Computed values

[DFT-r2SCAN] LaLu7Ir8(001) surface in P4/mmm: surface energy = 1.04 J/m2
[r2SCAN+rVV10] PbVO3Cl in Pca21: exfoliation energy = 22.0 meV/Å², exfoliation energy without the dispersion term = 6.4 meV/Å²
[DFT-r2SCAN] Eu2NF2 in P3m1: magnetic moment = 2.60 μB/atom
[DFT-PBEsol] GaSb on AlGa2InSb4 at +0.9% strain, cation first: size of the barrier's strain = 2.77 %
[an optimally tuned hybrid (PBE-based)] SnGeO3 in R-3: tuned share of exact exchange at short range = 39.5 %, spread of the Wannier function that it's tuned on = 2.10 Å²
[DFT-r2SCAN] LaMgSi in I4/mmm: density = 4.26 g/cm³, cohesive energy = 4.02 eV/atom, states at Fermi level = 0.428 per eV per atom
[DFT-r2SCAN] RhPt5Sn2 in I4mm: density = 16.99 g/cm³, energy above competing phases = -4 meV/atom, cohesive energy = 5.44 eV/atom, states at Fermi level = 0.48 per eV per atom
[r2SCAN+rVV10] CsCl3 in Pnma: volume = 32.6 Å³/atom
[DFT-r2SCAN] HeAl8 in Fm-3m, no spin: density = 2.61 g/cm³, cohesive energy = 2.78 eV/atom, states at Fermi level = 0.321 per eV per atom
[DD-r2SCANH with spin-orbit coupling] zircon (ZrSiO4): excess of the least direct gap over the band gap by DD-r2SCANH = 0.29 eV
[RPBE] Ag11Sb(001) surface in C2/m: adsorption energy of S by RPBE = 0.45 eV
[r2SCAN+rVV10] PbCd2Br6 in R-3m: magnetic moment = 0.00 μB/atom
[HSE06 with charged-cell correction] 4H-SiC, doped with 10^19.4 cm⁻³ Al, grown at 2200 °C with anion share 0.9 and 10^−1 bar of hydrogen (remark: hydrogen from H2 or its compound with the anion, whichever gives it the lower chemical potential): acceptor level = 0.213 eV
[DFT-r2SCAN] CaYTi4Si2 in Amm2: magnetic moment = 0.00 μB/atom
[PET-MAD (on structures that it relaxed, not DFT)] CaRu6SiP3(10-11) surface in P-6m2: barrier to splitting gaseous N2 by a learned potential, which relaxed the structures = 0.00 eV, barrier to splitting adsorbed N2 by a learned potential, which relaxed the structures = 1.25 eV
[DFT-r2SCAN] SmIrSi3 in I4mm, H in an interstitial position (H_i) (remark: 4f moments left out): binding energy of one added H atom = -0.62 eV, volume that one added H atom takes up = 4.3 Å³, change of the cell's net moment with one H atom added = 0.00 μB
[DFT-r2SCAN] Cu: the Cu(111) surface with 2 Si and 2 H added, structure 1fb0e6: energy from the start = -0.30 eV
[DFT-HSE06] alpha-uranium oxytetrafluoride: calculated band gap = 4.66 eV
[r2SCAN+rVV10] delafossite AgScO2 in R-3m: magnetic moment = 0.00 μB/atom
[DD-r2SCANH with spin-orbit coupling] Rb3WO4F in P63mc: excess of the least direct gap over the band gap by DD-r2SCANH = 0.00 eV
[an optimally tuned hybrid (PBE-based)] Ca3Bi2Cl12 in P312: tuned share of exact exchange at short range = 41.4 %, spread of the Wannier function that it's tuned on = 1.34 Å²
[DFT-r2SCAN] YCo2B2 in I4/mmm: density = 6.45 g/cm³, cohesive energy = 5.72 eV/atom, states at Fermi level = 0.298 per eV per atom
[r2SCAN+rVV10] PbInF7 in P21/c: density-of-states mass of the electrons = 0.50 mₑ, electron mass in the lightest direction = 0.49 mₑ, electron mass in the heaviest direction = 0.53 mₑ, electrons' distance to the next band at their edge = 0.81 eV, density-of-states mass of the holes = 11.66 mₑ, hole mass in the lightest direction = 9.13 mₑ
[DFT-r2SCAN] FeB-type YNi in Pnma: formation energy = -0.37 eV/atom
[VASP (PBE)] As-doped GaN: level above the valence edge = 0.1627 eV, barrier to hole capture = 0.00124 eV, DLTS peak temperature = 79.6 K, radiative electron capture coefficient = 9.68 10⁻¹³ cm³/s
[DFT-r2SCAN] ErBiGeO5 in Pbca: formation energy = -2.42 eV/atom
[DFT-PBE] RbPt2Ge2 in I4/mmm, (001) surface: surface energy = 0.26 J/m2
[VASP (PBEsol with hybrid band edges)] WS2, doped with 10^20.64 cm⁻³ Nb, grown at 1100 °C with anion share 0.7 (remark: an upper limit): log10 of the compensating charge per cm³ = 12
[r2SCAN+rVV10] YBiO4 in I41/amd: density = 6.50 g/cm³, energy above competing phases = 220 meV/atom, cohesive energy = 5.11 eV/atom
[r2SCAN+U ΔSCF estimate] KNaSiO3 in P21, site: K: estimated depth of Eu²⁺'s 5d level below the conduction band = 0.11 eV
[VASP (PBE)] ⅔ As + ⅓ P on Si(111) at +0.7% strain: grafting energy = -0.316 eV per site, ionisation potential = 5.25 eV, electron affinity = 4.72 eV
[DFT-r2SCAN] Mg2NiRh2Sn4 in P-3m1: density = 7.17 g/cm³, cohesive energy = 3.88 eV/atom, states at Fermi level = 0.442 per eV per atom